Simulation summary

crystal  space group  case  functional  remark  result
sapphire (aluminum(III) oxide)  -  Hf–vacancy defect pair (Hf_Al–V_Al), charge -3, spin 1/2, about C1 symmetry, nucleus: Al with 6 O at 1.81 to 2.00 Å, 3.42 Å from the atom with the most spin  r2SCAN on HSE06 geometries  the sign means little, as η is near 1  ²⁷Al CQ 3.23 MHz
tetragonal copper dialuminide (CuAl2)  I4/mcm  free-standing (110) nanofilm (thickness 3.11 nm), 29-atomic-layer slab with two Al-terminated surfaces, each cleaved 1.35 Å above the underlying Al layer, top side carrying an ordered O adlayer of 4.9 × 10¹⁴ atoms/cm²  RPBE on rescaled r2SCAN geometries  not checked against measurements  energy of adsorption per oxygen atom from 1/2 O2, negative when bound, neglecting zero-point vibrations -3.80 eV
interstitial Cl in amorphous Ga-Zn-O with an Ga/Zn atomic ratio of 1/1  -  mean value over the sites  HSE06 (relaxed in HSE06)  a learned potential made the glass; not checked against measurements; a lower hop is often missed; one hop doesn't show how mobile it is  minimum migration barrier for a single Cl hop in the -1 charge state 1.34 eV
a-InGaZnO (In:Ga:Zn = 1:2:1)  -  Ga atom (bonded to 4 O at 1.83 to 1.85 Å), no defects, quench #5  r2SCAN with semicore states  such values missed their lab check; a learned potential made the glass; the sign means little, as η is near 1  gallium-71 quadrupolar coupling C_Q 13.1 MHz
hexagonal indium mononitride (InN)  P6_3mc  scandium on the indium site at the (10-10) inversion domain boundary (IDB*), in the q = 0 charge state  PBEsol on r2SCAN geometries  not checked against measurements  E_seg at the site nearest the fault plane, negative for binding -0.050 eV; ΔE_seg (most favorable site near the fault, negative = segregation favored) -0.056 eV
the reaction Si2H6* → SiH3SiH2* + H* on Si-terminated NiSi2(111) precovered with 5.2 CH2CHCH2 per nm²  -  1.15 nm² cell  rev-vdW-DF2  this method missed its lab check on clean surfaces' barriers; the surface itself rearranges; the layer rearranges into a lower form than its reference; the layer has a lower arrangement that the search missed; counts from the reactant's rearranged layer; the search may have missed a lower arrangement of the layer  reaction barrier measured from the adsorbed reactant 1.63 eV
trigonal Pd2Al3  P-3m1  free-standing (11-20) nanofilm (thickness 0.21 nm), 1-atom-thick layer  PBEsol on rescaled r2SCAN geometries  -  density of states at the Fermi level 0.646 states/(eV atom)
ZrSiO4  I41/amd  La on Zr's site, charge 0, spin 1/2, about C1 symmetry, nucleus: Si with 4 O at 1.59 to 1.65 Å, 1.65 Å from the atom with the most spin  PBEsol on HSE06 geometries  the defect's images may have set the spin's place  local spin population from Voronoi analysis -0.005 electrons
Si3Ge:As (P-4m2, [As] = 1.9×10²⁰ cm⁻³, 0.521% of Si sites)  -  ordered (non-random) alloy, ordered array of neutral dopants, site adjacent to 2 Si and 2 Ge atoms, undoped-host r2SCAN cell, site point group C2v, SOC off  TASK on r2SCAN geometries  not checked against measurements; another form is close in energy, and other methods may prefer it  shift of the valence band maximum on doping, referenced to the host atomic cores -0.012 eV; unfolded weight at the valence band edge Ev 99 %; VBM weight on As 0.3 %; dopant-induced CB edge shift (host-core reference) -0.028 eV; spectral weight PKm(k) of the conduction band edge state 100 %; percentage contribution of arsenic to the conduction band minimum (CBM) 0.7 %
2H-aluminium nitride  -  Ta-on-Al substitution (Ta_Al), charge 0, spin 1, about C3v symmetry, nucleus: Al with 4 N at 1.89 to 1.97 Å, 4.62 Å from the atom with the most spin  DFT-HSE06  the isotropic part lacks core polarization  isotropic hyperfine parameter a for ²⁷Al -1.63 MHz; ²⁷Al dipolar hyperfine coupling b (A∥ = a_iso + 2b) -0.05 MHz
dissociation of adsorbed AlHI into AlH* and I* on Al-terminated NiAl(100)  -  -  RPBE//rev-vdW-DF2  this method puts whole depositions too far uphill  ΔE_rxn (species adsorbed separately) -0.40 eV
a-InGaZnO (In:Ga:Zn = 3:1:1)  -  Ga atom (bonded to 5 O; 3.56 Å from the defect) at interstitial H (charge -1; as H on metal; nearest metals In at 1.8 Å, In at 2.3 Å, In at 2.7 Å, In at 3.0 Å and Ga at 3.2 Å)  HSE06 on r2SCAN geometries  such values missed their lab check; a learned potential made the glass; usually not the lowest form at this charge  gallium-71 quadrupolar coupling C_Q -24.2 MHz
V-doped 2H-MoTe2 (P63/mmc) with 2% of Mo sites substituted (2.6×10²⁰ cm⁻³)  -  bulk layered material, ordered neutral dopants, lattice constants fixed at pristine r2SCAN+rVV10 values, SOC neglected  LAK on r2SCAN+rVV10 geometries  the same calculation in HSE06 missed its lab check; the sampled k-points may miss some valleys  optical effective mass for the same hole doping modelled by a uniform neutralising background instead of dopants 1.14 m₀; ħω_p (unscreened, undoped host with jellium background, equal hole density) 0.561 eV
reactant complex of the gas-phase ligand exchange WH2Cp2 + AlI3 → WHCp2I + AlHI2  -  calculated as a singlet  ωB97X-D3(BJ)  -  separation of the aluminum and hydrogen atoms between which the reaction forms a bond 2.04 Å; Mayer bond index of the Al-H bond that the reaction creates 0.17
SiO2(101) (α-cristobalite, single SiOH: 4.9 nm⁻²)  -  C atom (in C9H24N3Zr; bonded to 3 H and N; 3.9 Å above the adsorbate-free surface's top heavy atom; one of 2 alike) of the adsorbed product of the step O-H* + Zr(NEtMe)4 → O-Zr(NEtMe)3* + HNEtMe, coverage 0.61 × 10¹⁴ cm⁻²  r2SCAN ΔSCF on r2SCAN+rVV10 geometries  not checked against measurements; the product may have lower forms  ΔEB(C 1s) referenced to the mean of 4 C atoms bonded to 3 H and N in gas-phase TEMAZ -0.11 eV; initial-state part of the C 1s shift (relative to C bonded to 3 H and N in gaseous Zr(NEtMe)4, a mean over 4 such atoms) 0.31 eV; final-state (screening) part of the C 1s shift (relative to C bonded to 3 H and N in gaseous Zr(NEtMe)4, a mean over 4 such atoms) -0.42 eV
gaseous Mo(EtCp)(CO)2  -  name: dicarbonyl(ethylcyclopentadienyl)molybdenum  G0W0@ωB97X-D3(BJ)//ωB97X-D3(BJ)  not checked against measurements  binding energy of occupied level 13 counted down from the HOMO, degenerate levels counted once 14.7 eV; binding energy of occupied level 14 counted down from the HOMO, degenerate levels counted once 14.8 eV; binding energy of occupied level 15 counted down from the HOMO, degenerate levels counted once 14.8 eV; binding energy of occupied level 16 counted down from the HOMO, degenerate levels counted once 15.0 eV; binding energy of occupied level 17 counted down from the HOMO, degenerate levels counted once 15.7 eV; binding energy of occupied level 18 counted down from the HOMO, degenerate levels counted once 17.1 eV
gaseous WHF4  -  name: tetrafluorohydridotungsten  binary-encounter-Bethe (BEB) theory on G0W0 levels//ωB97X-D3(BJ)  not checked against measurements  Maxwell-averaged electron ionisation rate coefficient ⟨σv⟩ at Te = 2 eV 7.6e-17 m³/s; Maxwell-averaged electron ionisation rate coefficient ⟨σv⟩ at Te = 3 eV 7.5e-16 m³/s; Maxwell-averaged electron ionisation rate coefficient ⟨σv⟩ at Te = 5 eV 6.5e-15 m³/s; Maxwell-averaged electron ionisation rate coefficient ⟨σv⟩ at Te = 10 eV 4.4e-14 m³/s
complex of one oxygen vacancy and 2 hydrogen atoms near the interface of amorphous HfO2 on single-layer WS2  -  in the amorphous HfO2, 1.1 Å away from interface 1  HSE06+D3(BJ)  one site in one model; one charge is only metastable; this method missed its lab check  energy separation from the monolayer WS2 VBM up to the (+2/+1) transition level 3.69 eV; energy separation from the monolayer WS2 VBM up to the (+2/0) transition level 2.45 eV
O/Ir(111) at θ = 1/4 ML, fcc hollow sites, (2×2)  -  band of the bend of CH bonded to two C and Ir (mixed with the C-C stretch of CH bonded to two C and Ir; the 3rd highest in wavenumber of 6 such; 2 modes per cell) at the reacting site after the step RuCp2 → Ru(C5H5)* + C5H5*, computational cell 1.0 nm² in area  r2SCAN+rVV10  such values missed their lab check in r2SCAN+rVV10; the product may have lower forms  position of the band's lowest-lying mode in the harmonic approximation 1251 cm⁻¹; position of the band's highest-lying mode in the harmonic approximation 1274 cm⁻¹
amorphous In-Ga-Zn oxide (In:Ga:Zn = 1:3:2)  -  Ga atom (bonded to 4 O at 1.81 to 1.88 Å) (the 2nd highest in coupling of 3 such), defect-free, quenched sample 6  LAK on r2SCAN geometries  such values missed their lab check; a learned potential made the glass  gallium-71 quadrupolar coupling C_Q 15.3 MHz
cubic ScAl  Pm-3m  Cu diffusing by the vacancy mechanism, substitutional on the Al site, paired with V_Al  DFT-r2SCAN  not checked against measurements  solute–vacancy binding energy (positive = attractive) -0.05 eV
rhombohedral perovskite lanthanum aluminium oxide  -  migration of the Si interstitial, path: the lowest for long-range travel, charge 0  DFT-PBEsol  rough, as the host's stress is far from linear; depends on the cell's size; a rival form or path lies close; not checked against measurements  ΔP_min, lowest principal value of the transition-state elastic dipole tensor less the orientational average of the ground-state one (P > 0 for expansion) 0.8 eV; ΔP2 (ΔP1 ≤ ΔP2 ≤ ΔP3), principal values of the saddle-point elastic dipole minus the orientation-averaged ground-state dipole, positive = expansive 10.5 eV; largest eigenvalue of ΔPij = Pij(saddle) − ⟨Pij(ground state)⟩ averaged over orientations (positive for lattice expansion) 39.2 eV
β-Si3N4(0001) with respective NH2 and NH surface densities of 6.0 and 6.0 nm⁻²  -  reaction N-Si(SiCl3)Cl2* + NH2 → N-Si(SiCl3)Cl(NH2)* + Cl (ligand's substitution by a radical; following N-H* + Si2Cl6 → N-Si(SiCl3)Cl2* + HCl; the grafted Si is bonded to one NH of the surface; SiCl3 = trichlorosilyl), simulation box cross-sectional area: 1.50 nm2  RPBE//r2SCAN+rVV10  not checked against measurements; a state is metallic, and so sensitive to the k-mesh; the surface has already gained unpaired spins  pre-reaction adsorption energy (negative = energetically favorable) -0.88 eV
a-InGaZnO (In:Ga:Zn = 2:1:2)  -  H atom (neighbours Zn at 1.64 Å (which has 3 O), In at 2.07 Å (4 O); nearest O at 2.56 and 2.57 Å) at interstitial H (charge -1; as H on metal; nearest metals Zn at 1.6 Å, In at 2.1 Å, In at 2.6 Å, In at 3.0 Å and In at 3.4 Å)  HSE06 on r2SCAN geometries  such values missed their lab check, which had only other elements; a learned potential made the glass; usually not the lowest form at this charge  C_Q(²H) 0.040 MHz; electric field gradient asymmetry parameter 0.72
gaseous AlH2(OH)  -  name: dihydrido(hydroxo)aluminium  binary-encounter-Bethe (BEB) theory on G0W0 levels//ωB97X-D3(BJ)  not checked against measurements  total electron impact ionisation cross-section at 12 eV 0.0701 Å²; total electron impact ionisation cross-section at 15 eV 0.783 Å²; total electron impact ionisation cross-section at 20 eV 2.20 Å²; total electron impact ionisation cross-section at 30 eV 4.05 Å²; total electron impact ionisation cross-section at 50 eV 5.45 Å²; total electron impact ionisation cross-section at 70 eV 5.71 Å²
NH2 adsorbed on InP(100)-(2×2), ending in P dimers with one H each  -  coverage 0.72 per nm², intact  r2SCAN+rVV10  a self-trapped state could be lower; the gap nearly closes, so it's sensitive to the cell and method; at best metastable, as a reacted form is lower in r2SCAN+rVV10  Q_Bader(adsorbate), net -0.68 e; change in vacuum level on adsorption -0.87 eV; modulus of the adsorbate's Hirshfeld-projected spin magnetic moment 0.00 μB
an extra Au atom in amorphous W39Si23N38  -  relaxed from the largest voids, mean over sites  DFT-r2SCAN  a learned potential made the glass  QB(Au), relaxed site -0.45 e; Bader volume of Au at its equilibrium site 20.9 Å^3; Au magnetic moment at the energy minimum 0 μB; shortest Au–X distance (X = any atom), relaxed geometry 2.34 Å
the reaction AlClI* → AlI* + Cl* on Al-terminated D023-ZrAl3(110)  -  -  harmonic transition-state theory on RPBE//rev-vdW-DF2  -  200 °C forward rate constant, log10(k/s⁻¹) 9.5; 300 °C forward rate constant, log10(k/s⁻¹) 10.1; 400 °C forward rate constant, log10(k/s⁻¹) 10.4; log10 of the reverse rate constant in s⁻¹ at 300 °C, per site at unit coverages 10.8
a-InGaZnO (In:Ga:Zn = 1:1:2)  -  O atom (bonded to 2 In and 2 Zn; 3.84 Å from the defect) at an O vacancy (charge 0; the missing O was bonded to 1 In, 1 Ga and 2 Zn; nearest metals Zn at 1.8 Å, In at 1.9 Å, Zn at 1.9 Å, Ga at 2.5 Å and Zn at 3.4 Å)  DFT-r2SCAN  such values missed their lab check; a learned potential made the glass  nuclear quadrupole coupling constant C_Q of ¹⁷O -1.21 MHz; electric field gradient asymmetry parameter 0.80
Os  P63/mmc  N migration by the interstitial mechanism, in the slowest direction, within the (001) plane  r2SCAN+rVV10 + harmonic transition-state theory on rescaled r2SCAN geometries and vibrations  the same calculation in r2SCAN missed its lab check on diffusivities; reaching this path from the most stable site may cost more  log10 of the diffusion coefficient in m²/s at 100 °C -28.9; log10 of the diffusion coefficient in m²/s at 400 °C -18.8; log10 of the diffusion coefficient in m²/s at 800 °C -14.1; Arrhenius activation energy Ea of diffusion at 400 °C 1.69 eV; log10 D0 (D0 in m²/s, T = 400 °C) -6.1
rutile tin(IV) oxide  -  Sb–Zn defect pair (Sb_Sn–Zn_Sn), charge 0, spin 1/2, about Cs symmetry, nucleus: Zn with 6 O at 2.05 to 2.27 Å, part of the defect, 2.27 Å from the atom with the most spin  PBEsol on HSE06 geometries  the isotropic part lacks core polarization  a_iso(⁶⁷Zn) -6.74 MHz; b(⁶⁷Zn) (hyperfine convention A∥ = a + 2b) -0.08 MHz
substitutional Cl on the O site in amorphous In-Ga-O (In:Ga = 1:5)  -  O site, originally CN = 3 with r(O–Ga) = 1.87, 1.89 Å and r(O–In) = 2.13 Å  HSE06 (relaxed in HSE06)  a learned potential made the glass; not checked against measurements; one site in one model; includes a lasting rearrangement of the glass  Fermi level, counted upwards from the conduction band minimum, at which the ion takes two electrons and parts into a neutral O vacancy and a distant ion (charge +1) 0.30 eV